Simulation summary

Within rMS-RPBEl, Ti2PtAl3 intermetallic (space group Cmmm) is found to have a theoretical energy gap of 0.00 eV.
The (001) surface plane of Rb2ZrCl2I4 (space group C2/m) (19.2-Å-thick slab) was studied in HSE06, where its theoretical energy gap equals 2.95 eV.
Within PBEsol, the (010) surface plane of francium rubidium oxide (FrRbO4) (space group C2/m) (6.4-Å-thick slab) is found to have a density of states within about 0.2 eV of the Fermi energy of 2.125 states/eV per atom.
The (110) surface plane of Ta3Mo2 intermetallic (space group I4/mmm) (6.8-Å-thick slab) was studied in r²SCAN+SOC (remark: doubtful: it includes the strain energy of another functional's geometry), where its surface energy γ equals 2.85 J m⁻².
Within PBEsol, a Pb-on-Sn substitution (Pb_Sn) (4-fold site) in Ca2Rh4GaSn3 intermetallic (space group C222) (on 1 of 9 sublattice sites) is found to have a density of states within about 0.4 eV of the Fermi energy of 0.497 states/eV per atom.
The (11-20) surface plane of titanium silver telluride (Ti3AgTe6) (space group R-3) (13.1-Å-thick slab) was studied in HSEsol, where its work function equals 5.12 eV.
A neutral Se vacancy (site 9 of 9) in Ta2Sn3SSe9 (space group P1) (30-atom cell, from the pure elements) was studied in vdW-DF3-opt1 (remark: doubtful: it includes the strain energy of another functional's geometry), where its defect formation enthalpy ΔH_f equals 1.18 eV.
Within r²SCAN+D3(BJ), K2RuBr6 (space group C2/m) is found to have a total magnetic moment per atom of 0.22 μ_B/atom.